Simulation summary

r²SCAN+rVV10 run on amorphous HfO2 slab terminated by 6.7 F per nm², reaction F* + Hf(MeCp)2Me(OMe) → OMe* + Hf(MeCp)2MeF (Hf(MeCp)2Me(OMe) = methoxo(methyl)bis(methylcyclopentadienyl)hafnium), 1.19 nm² supercell (remark: not checked against measurements; one patch of a glass that a learned potential made; the slab has a lower form) finished: adsorbed-product state energy with respect to the isolated reactants = -1.36 eV, reaction energy from the separated reactants to the separated products = -0.22 eV, desorption energy E_des of the gas-phase product = 1.15 eV